DFT results

crystal	experiment	method	remark	result
InxGa1−xSb (x = 0.25)/InxGa1−xSb (x = 0.625) heterojunction (substrate: In0.125Al0.875Sb(001))	-	HSE06 + spin-orbit coupling	-	conduction band step from In0.25Ga0.75Sb to In0.625Ga0.375Sb -0.0238 eV; valence band step from In0.625Ga0.375Sb to In0.25Ga0.75Sb -0.105 eV; calculated bandgap of In0.25Ga0.75Sb 0.323 eV; calculated bandgap of In0.625Ga0.375Sb 0.194 eV
YScO3/SrTiO3 on KTaO3(001)	-	a dielectric-dependent hybrid + spin-orbit coupling	this method failed a lab check: barrier for electrons	conduction band step from YScO3 to SrTiO3 -2.89 eV
Sr0.5Pb0.5Hf0.75Sn0.25O3/SrHfO3 on SrHfO3(001)	-	a dielectric-dependent hybrid + spin-orbit coupling	this method failed a lab check: barrier for electrons	conduction band step from Sr0.5Pb0.5Hf0.75Sn0.25O3 to SrHfO3 0.973 eV
gallium phosphide/aluminum phosphide heterojunction (substrate: In0.125Ga0.875P(001))	the interface of AlP with GaP (zincblende): valence band offset 0.55 eV (GaP's edge is the higher)	HSE06 + spin-orbit coupling	-	conduction band step from GaP to AlP -0.503 eV; valence band step from AlP to GaP 0.636 eV; calculated bandgap of GaP 2.07 eV; calculated bandgap of AlP 2.20 eV
AlxGa1−xAs (x = 0.375)/In0.0625Al0.9375As0.6875P0.3125 heterojunction (substrate: GaAs(001))	-	HSE06 + spin-orbit coupling	-	conduction band step from Al0.375Ga0.625As to In0.0625Al0.9375As0.6875P0.3125 -0.278 eV; valence band step from In0.0625Al0.9375As0.6875P0.3125 to Al0.375Ga0.625As 0.425 eV; calculated bandgap of Al0.375Ga0.625As 1.81 eV; calculated bandgap of In0.0625Al0.9375As0.6875P0.3125 1.96 eV
β-(AlxIn1−x)2O3 (x = 0.75)/β-(InxGa1−x)2O3 (x = 0.125) heterojunction (substrate: β-Al1.5In0.5O3(001))	-	a dielectric-dependent hybrid + spin-orbit coupling	-	conduction band step from β-Al1.5In0.5O3 to β-In0.25Ga1.75O3 -0.947 eV; calculated bandgap of β-Al1.5In0.5O3 6.10 eV; calculated bandgap of β-In0.25Ga1.75O3 4.86 eV
germanium/AlAs1−xPx (x = 0.25) heterojunction (substrate: Ge(110))	-	HSE06 + spin-orbit coupling	this method failed a lab check: barrier for electrons	conduction band step from Ge to AlAs0.75P0.25 -0.0760 eV
InP1−xSbx (x = 0.125)/HgxZn1−xSe (x = 0.375) heterojunction (substrate: InP(110))	-	HSE06 + spin-orbit coupling	this method failed a lab check: barrier for electrons	conduction band step from InP0.875Sb0.125 to Hg0.375Zn0.625Se -0.326 eV
indium phosphide/Zn0.625Cd0.375S0.0625Se0.9375 heterojunction (substrate: InP(110))	-	HSE06 + spin-orbit coupling	this method failed a lab check: barrier for electrons	conduction band step from InP to Zn0.625Cd0.375S0.0625Se0.9375 -0.0274 eV
Ba0.5Pb0.5Hf0.25Ti0.75O3/BiScxIn1−xO3 (x = 0.75) heterojunction (substrate: BiSc0.75In0.25O3(001))	-	a dielectric-dependent hybrid + spin-orbit coupling	this method failed a lab check: barrier for electrons	conduction band step from Ba0.5Pb0.5Hf0.25Ti0.75O3 to BiSc0.75In0.25O3 1.01 eV
InxAl1−xP (x = 0.6875)/In0.375Al0.625As0.125P0.875 heterojunction (substrate: AlAs(001))	-	HSE06 + spin-orbit coupling	-	conduction band step from In0.6875Al0.3125P to In0.375Al0.625As0.125P0.875 -0.177 eV; valence band step from In0.375Al0.625As0.125P0.875 to In0.6875Al0.3125P 0.138 eV; calculated bandgap of In0.6875Al0.3125P 2.13 eV; calculated bandgap of In0.375Al0.625As0.125P0.875 2.09 eV
GaSb/In0.5625Al0.0625Ga0.375As on GaSb(001)	-	HSE06 + spin-orbit coupling	-	conduction band step from GaSb to In0.5625Al0.0625Ga0.375As -0.768 eV; valence band step from In0.5625Al0.0625Ga0.375As to GaSb 0.443 eV; calculated bandgap of GaSb 0.589 eV; calculated bandgap of In0.5625Al0.0625Ga0.375As 0.264 eV